Calculations on Cu2ZrSe3 (#12) with hybrid DFT (HSE06) yield a calculated energy band gap of 0.99 eV.